Computed values

monoclinic hafnium oxide (space group P2$_1$/c, #14), complex formed by a vacant oxygen site and a sulfur atom occupying an oxygen lattice site (VO–SO), charge -1, spin 1/2, on the O site with 3 Hf at a mean 2.08 Å and the O site with 3 Hf at a mean 2.08 Å, about C1 symmetry, nucleus: Hf with 7 O at 2.05 to 2.24 Å, 3.38 Å from the atom with the most spin by DD-PBE0 on HSE06 geometries (remark: this charge is never the stable one) -> net spin within the atom's Voronoi cell 0.016 electrons